Computed values

We ran HSE06 on a (100)-oriented tetragonal RuRhNi2 surface (I-4m2, #119) (7.2 Å film) (remark: doubtful: it includes the strain energy of another functional's geometry) and found that its surface formation energy is 2.82 J/m^2.

When trigonal Ti2Sn2SSe7 (P3m1, #156) is calculated with HSE06+D3(BJ), the calculated largest eigenvalue gap in the neighborhood of the Fermi level is 0.578 eV and the calculated energy gap between occupied and unoccupied states is 0.578 eV.

We ran r2SCAN on a (101)-oriented tetragonal BaAl2Te4 surface (P4/nbm, #125) (10.5 Å film) (remark: doubtful: the cells may differ in a second way, such as a distortion that only some of them made, so their differences needn't come from the stated change) and found that its E_vac − E_CBM is 3.46 eV.

When monoclinic Mo3Re2S10 (Cm, #8) is calculated with r2SCAN (remark: doubtful: it includes the strain energy of another functional's geometry), the formation energy from the elements is -0.75 eV/atom.

When tetragonal Ta8Sn (I4/mmm, #139) is calculated with r2SCAN, the a-axis length is 9.855 Å, the c-axis lattice parameter is 3.418 Å, the mass density is 15.67 g/cm^3, the avg. NN distance r_NN is 2.843 Å and the shortest interatomic distance is 2.792 Å.

We ran PBEsol on the (110) surface of Sc3RuPt2 (P4/mmm) (7.0 Å film) and found that its D(E) averaged from about 0.2 eV below to about 0.2 eV above E_F is 0.728 states/eV per atom.

When cadmium substituting for palladium (10-fold site) in hexagonal ScPdSn (P-62c, #190) (1 in 12) is calculated with r2SCAN (remark: doubtful), the ΔE_sub is 1.53 eV.

When rhombohedral IrNiSi4 (R-3m, #166) is calculated with rev-vdW-DF2, the D(E) averaged from about 0.4 eV below to about 0.4 eV above E_F is 0.256 states/eV per atom.

We ran PBEsol on tetragonal Mg4MnSTe4 (I-4, #82) and found that its calculated energy band gap is 1.50 eV.

We ran GAM on a (110)-oriented tetragonal CoPt2 surface (I4/mmm, #139) (3.8 Å film) (remark: doubtful: it includes the strain energy of another functional's geometry) and found that its surface formation energy is 1.94 J/m^2.

When a neutral tin antisite on the lead site in trigonal Pb2SnS2Te (P-3m1, #164) (24-atom cell) is calculated with PBEsol, the calculated energy gap between occupied and unoccupied states is 0.034 eV.

When silicon substituting for aluminum in tetragonal Sr2FeAlO6 (P4/mmm, #123) (1 in 4) is calculated with PBEsol, the ΔE_sub is -0.94 eV.

We ran AM05 on aluminum substituting for germanium (site 1 of 3) in monoclinic Ge5Si7 (P2, #3) (1 in 10) and found that its calculated largest eigenvalue gap in the neighborhood of the Fermi level is 0.376 eV and its calculated energy gap between occupied and unoccupied states is 0.000 eV.

When a neutral arsenic antisite on the indium site (site 3 of 3) in trigonal In3Ga3As2Sb4 (P3m1, #156) (36-atom cell, from the pure elements) is calculated with r2SCAN, the formation energy E_f is 1.89 eV.

When orthorhombic La2Ir5Ni5 (Pmmm, #47) is calculated with r2SCAN, the D(E) averaged from about 0.4 eV below to about 0.4 eV above E_F is 0.893 states/eV per atom.

When triclinic Ag5AuIn4Sb4 (P-1, #2) is calculated with r2SCAN (remark: doubtful: the cells may differ in a second way, such as a distortion that only some of them made, so their differences needn't come from the stated change), the mean atomic volume is 24.2 Å3/atom.